Simulation summary

Calculations on TaPF (space group Cmmm, orthorhombic) with PBE yield a calculated band gap of 0.00 eV.